Calculated properties

Compound & Space group & Method & E_form [eV/atom] \\
\hline
MgBr2O4 & P21/c & DFT (r2SCAN) & -0.61 \\
Sr-In compound SrIn2 & P63/mmc & r2SCAN+rVV10 & -0.63 \\
La-Au-Cd compound LaAuCd & P-62m & DFT (r2SCAN) & -0.74 \\
cesium titanium oxide Cs2Ti3O7 & P21/c & r2SCAN+rVV10 & -2.99 \\
K2HfF6 & P-3m1 & DFT (r2SCAN) & -3.69 \\
bismuth indium molybdenum oxide BiInMoO6 & Pca21 & DFT (r2SCAN) & -1.82 \\
LiCd2BrCl4 & R3m & HSE06+D3 & -1.40 \\
rhodium aluminum silicide Rh2AlSi & Fm-3m & DFT (PBE) & -0.79 \\
La-Au-Cd compound La2Au2Cd & P4/mbm & r2SCAN+rVV10 & -0.78 \\
Ca3CTe & Pm-3m & DFT (r2SCAN) & -0.70 \\
K2TeSe2 & Cmc21 & DFT (r2SCAN) & -0.97 \\
platinum boride Pt4B & Pmma & DFT (r2SCAN) & -0.17 \\
YbYInH2 & I4mm & DFT (r2SCAN) & -0.75 \\
La4OTe4 & P-43m & r2SCAN+rVV10 & -2.21 \\
In4N2S3 & C2/m & r2SCAN+rVV10 & -0.36 \\
NaGeBr3 & R3c & r2SCAN+rVV10 & -1.04 \\
Na4Cu2OTe2 & I4/mmm & DFT (r2SCAN) & -0.62 \\
sodium lithium zinc telluride NaLiZnTe2 & I-4m2 & r2SCAN+rVV10 & -0.84 \\
K2GaSb2 & Pnma & r2SCAN+rVV10 & -0.53 \\
KOCN & Pnma & DFT (PBEsol) & -1.00 \\
Sr2Be2AsP3 & Imm2 & DFT (r2SCAN) & -0.84 \\
TiNb2CN2 & P-3m1 & DFT (r2SCAN) & -1.24 \\
Sr-Au-Al compound SrAuAl & P4/nmm & DFT (r2SCAN) & -0.66 \\
potassium lithium iodide K3LiI4 & R3m & r2SCAN+rVV10 & -1.58 \\